First-principles data

Li2TlCeBr6 [R3] by HSE => computed least direct gap 4.38 eV
WSI [F-43m] by HSE => computed least direct gap 2.01 eV, computed band gap with spin-orbit coupling 1.75 eV, computed least direct gap with spin-orbit coupling 1.86 eV
KPtPaS3 [Cmcm] by HSE => computed least direct gap 1.44 eV, computed band gap with spin-orbit coupling 1.27 eV, computed least direct gap with spin-orbit coupling 1.33 eV
C4H4N4Cl2 [P21/c] by HSE => computed least direct gap 3.00 eV, computed band gap with spin-orbit coupling 2.91 eV
PtAgTlH6 [P312] by HSE => computed least direct gap 3.09 eV, computed band gap with spin-orbit coupling 1.22 eV, computed least direct gap with spin-orbit coupling 2.94 eV
post-perovskite ferric oxide [Cmcm] by HSE => computed least direct gap 2.64 eV; vs experimental value: Fe2O3 (corundum, R-3c): smallest direct gap = 2.58 eV (photoelectrochemical spectral response)
NaCd2PuO6 [R3] by HSE => computed least direct gap 3.00 eV
Ag3UBr2Cl6 [C2/m] by HSE => computed least direct gap 1.91 eV
LiAg2PS4 [I-42m] by r²SCAN => computed least direct gap 2.15 eV
C2H9Ag2N2S3Sb [Pc] by HSE => computed least direct gap 3.19 eV, computed band gap with spin-orbit coupling 3.07 eV, computed least direct gap with spin-orbit coupling 3.13 eV
RbPu3F10 [Fm-3m] by r²SCAN => computed least direct gap 0.74 eV
Rb4AmF10 [C2/m] by HSE => computed least direct gap 2.53 eV
Ba2ZnSb2 [Cmc21] by HSE => computed least direct gap 0.81 eV, computed band gap with spin-orbit coupling 0.67 eV, computed least direct gap with spin-orbit coupling 0.67 eV
NH4NaNi3(P2O7)2·2H2O [C2/c] by r2SCAN+U => computed least direct gap 4.53 eV
SbSiSe3 [R-3] by GW (G0W0 from r2SCAN) => computed least direct gap 1.18 eV, quasiparticle weight at valence top 0.76, quasiparticle weight at conduction bottom 0.78, computed band gap with spin-orbit coupling 1.09 eV, computed least direct gap with spin-orbit coupling 1.09 eV
SrGe4O9 [P321] by GW (G0W0 from r2SCAN) => computed least direct gap 6.21 eV, quasiparticle weight at valence top 0.78, quasiparticle weight at conduction bottom 0.85, computed band gap with spin-orbit coupling 6.19 eV, computed least direct gap with spin-orbit coupling 6.21 eV
RbAsF4 [P21] by HSE => computed least direct gap 6.23 eV, computed band gap with spin-orbit coupling 6.19 eV
K3Zn2SnF9 [P-3m1] by HSE => computed least direct gap 4.73 eV, computed band gap with spin-orbit coupling 4.47 eV, computed least direct gap with spin-orbit coupling 4.70 eV
Ca2SiO4 [C2] by HSE => computed least direct gap 5.87 eV, computed band gap with spin-orbit coupling 5.87 eV
Zn2(SeO4)(TeO3) [P21] by HSE => computed least direct gap 5.40 eV, computed band gap with spin-orbit coupling 5.26 eV, computed least direct gap with spin-orbit coupling 5.38 eV
Cs3CaF7 [Cm] by HSE => computed least direct gap 2.90 eV
Li4Ti3S8 [R-3m] by HSE => computed least direct gap 1.01 eV, computed band gap with spin-orbit coupling 0.97 eV
K3LuCl6 [R-3] by HSE => computed least direct gap 6.67 eV, computed band gap with spin-orbit coupling 6.64 eV
Fe2O(CO3)2 [C2/c] by HSE => computed least direct gap 4.11 eV